First-principles data

LDA on r2SCAN+rVV10 geometries predicts that an unsupported 6-cation-layer Hf$_{0.5}$Zr$_{0.5}$O$_{2}$ ($\bar{1}$11) slab cleaved from the monoclinic P21/c phase (Hf and Zr in alternate planes, bare, doped with 2 Gd for Hf and 1 O vacancy per 44 Å² cell, dopants in the outermost cation layer) (remark: not checked against measurements) has a solution energy (taking up bixbyite Gd2O3 and giving off monoclinic HfO2) of -0.472 eV per Gd and a change on doping in the vacuum-level step (face near the dopants minus far face) of -1.11 eV.
r2SCAN on r2SCAN+rVV10 geometries predicts that a free-standing HfO$_{2}$ slab (parent phase: polar orthorhombic Pca21, orientation: (100), cation layers: 6) (clean 1×2 slab, polar direction c, 1 V_O and 2 substitutional Gd on Hf sites per 51 Å² cell, dopants in cation layer 1 (surface)) (remark: not checked against measurements; the doped film is only metastable) has a solution energy (taking up bixbyite Gd2O3 and giving off monoclinic HfO2) of 0.062 eV per Gd and a change on doping in the vacuum-level step (face near the dopants minus far face) of -1.01 eV.